Computed values

In₅Ga₂P₃Sb₄ in R3m
functional: PET-MAD-S 1.6 (machine-learned potential)
remark: without LO-TO splitting
highest-frequency Γ mode without LO–TO splitting: 323 cm^-1